Calculated properties

clean (111) face of CoSi2 exposing a Si-Co-Si triple layer, inhibitor layer of aniline (bound by aniline → C6H6N* + H*), supercell area of 1.10 nm²
functional: optB88-vdW//r2SCAN+rVV10
remark: r2SCAN+rVV10 missed its lab check on layers' densities and losses
reaction energy per newly adsorbed molecule as the surface density rises from 0 to 0.9 molecules/nm²: -1.46 eV

bare cubic TaN(100), distorted, inhibitor layer of pyridine (bound by pyridine → C5H4N* + ½ H2), supercell area of 1.54 nm²
functional: r2SCAN+rVV10
remark: this method missed its lab check on layers' densities and losses; its electronic state is in doubt; r2SCAN+rVV10's magnetism here may be an artefact
reaction energy per newly adsorbed molecule as the surface density rises from 0 to 0.6 molecules/nm²: -2.00 eV

OH-terminated a-MoO3 (4.1 OH/nm²) as a model for molybdenum native oxide, inhibitor layer of bis(dimethylamino)dimethylsilane (bound by SiMe2(NMe2)2 + H* → SiC4H12N* + C2H7N), supercell area of 1.46 nm²
functional: rev-vdW-DF2//r2SCAN+rVV10
remark: r2SCAN+rVV10 missed its lab check on layers' densities and losses; one patch of a glass that a learned potential made; this layer may not form
reaction energy per newly adsorbed molecule as the surface density rises from 0 to 0.7 molecules/nm²: -1.30 eV

clean (110) surface of molybdenum, inhibitor layer of iodoethane (bound by EtI → C2H5* + I*), supercell area of 1.54 nm²
functional: optB88-vdW//r2SCAN+rVV10
remark: r2SCAN+rVV10 missed its lab check on layers' densities and losses
reaction energy per newly adsorbed molecule as the surface density rises from 0 to 0.7 molecules/nm²: -3.47 eV